Calculated properties

## Ba<sub>5</sub>Sb<sub>3</sub> in P6<sub>3</sub>/mcm
HSE06 results
computed E<sub>g</sub>^dir: 0.55 eV

## rhodium phosphate (RhPO<sub>4</sub>) in Imma
HSE06 results
computed E<sub>g</sub>^dir: 3.17 eV
computed band gap including spin-orbit coupling: 3.14 eV

## AgCdVO4 in Pnma
HSE06 results
computed E<sub>g</sub>^dir: 3.63 eV

## KAlSn5 in C2
HSE06 results
computed E<sub>g</sub>^dir: 1.03 eV

## Ag<sub>6</sub>Sn<sub>7</sub>Ge<sub>3</sub>P<sub>12</sub> in R3
HSE06 results
computed E<sub>g</sub>^dir: 0.78 eV

## MgBeMn<sub>2</sub>Ga<sub>4</sub>Mo<sub>3</sub>O<sub>16</sub> in P3m1
HSE06 results
computed E<sub>g</sub>^dir: 2.55 eV
computed band gap including spin-orbit coupling: 2.36 eV
density: 5.62 g cm⁻³
formation energy ΔE<sub>cp</sub> relative to the most competing phases: 20 meV per atom

## HgAsP in C2221
HSE06 results
computed E<sub>g</sub>^dir: 0.87 eV

## CaCuVO4(OH) in P212121
HSE06 results
computed E<sub>g</sub>^dir: 3.82 eV

## SrLa<sub>2</sub>C<sub>6</sub> in P2<sub>1</sub>/c
HSE06 results
computed E<sub>g</sub>^dir: 1.77 eV

## CaIn2N2 in R-3m
r2SCAN+rVV10 results
computed E<sub>g</sub>^dir: 0.84 eV

## Zn<sub>3</sub>Te<sub>2</sub>S in Cmc2<sub>1</sub>
r2SCANh results
computed E<sub>g</sub>^dir: 2.64 eV
computed band gap including spin-orbit coupling: 2.45 eV
density: 5.30 g cm⁻³
formation energy ΔE<sub>cp</sub> relative to the most competing phases: 33 meV per atom

## K<sub>4</sub>Pd<sub>2</sub>TeSe<sub>2</sub>S in Pmm2
HSE06 results
computed E<sub>g</sub>^dir: 2.15 eV

## CdTe<sub>2</sub> in Pa-3
HSE06 results
computed E<sub>g</sub>^dir: 1.36 eV

## K<sub>2</sub>NaP in R3m
HSE06 results
computed E<sub>g</sub>^dir: 1.05 eV

## HgBe<sub>3</sub>F<sub>6</sub> in Cm, spin-unpolarized
r2SCAN+rVV10 results
computed E<sub>g</sub>^dir: 3.99 eV

## gadolinium tungstate (Gd<sub>2</sub>W<sub>3</sub>O<sub>12</sub>) in Ia-3d
HSE06 results
computed E<sub>g</sub>^dir: 6.24 eV

## osarsite (OsAsS) in P21/c
HSE06 results
computed E<sub>g</sub>^dir: 2.28 eV
computed band gap including spin-orbit coupling: 1.78 eV
experiment: optical gap 1.3 eV (298 K, approximate value, diffuse reflectance)

## ZrSnTe<sub>3</sub> in Pnma
HSE06 results
computed E<sub>g</sub>^dir: 0.66 eV
density: 5.74 g cm⁻³
formation energy ΔE<sub>cp</sub> relative to the most competing phases: 11 meV per atom

## MnPtO4 in P2/m
HSE06 results
computed E<sub>g</sub>^dir: 1.27 eV

## Ag<sub>2</sub>TeCl<sub>6</sub> in P-31m
HSE06 results
computed E<sub>g</sub>^dir: 2.48 eV
computed band gap including spin-orbit coupling: 2.03 eV

## CrMoSe<sub>2</sub>S<sub>2</sub> in Pmc2<sub>1</sub>
HSE06 results
computed E<sub>g</sub>^dir: 1.06 eV

## In<sub>2</sub>Te<sub>4</sub>S in P-1
HSE06 results
computed E<sub>g</sub>^dir: 1.55 eV

## Gd<sub>2</sub>CoIrB<sub>4</sub> in Pmn2<sub>1</sub>
HSE06 results
computed E<sub>g</sub>^dir: 0.70 eV

## CaLuAgTe3 in R3m
HSE06 results
computed E<sub>g</sub>^dir: 2.54 eV